With DFT (LDA), we obtain for Sc₄PtZnAlGa in R3m, No. 160 a near-Fermi-level density of states (DOS, window half-width ≈ 0.2 eV) of 0.575 states/eV per atom. Calculations on TaMoRu₃Co₃ in P-4m2, No. 115 (+1.5% shear strain between [100] and [001]) with DFT (PBEsol) yield a near-Fermi-level density of states (DOS, window half-width ≈ 0.2 eV) of 0.931 states/eV per atom, an E_strained − E_unstrained of 1.759 meV per atom and a shear stress τ of 2.922 GPa.